1. bare Ru(0001) surface, surface Ru atom (bonded to 9 Ru, and to W of the adsorbate; level with the adsorbate-free surface's top heavy atom) beside reacted WOCl4 (split into Cl3OW (on Ru) and Cl (on Ru)), coverage 0.99 per nm²: r2SCAN on r2SCAN+rVV10 geometries (remark: other products may be lower) Q_Bader of Ru (ground state) -0.15 e, q_Bader(Ru) with the core hole (hole charge included) -0.44 e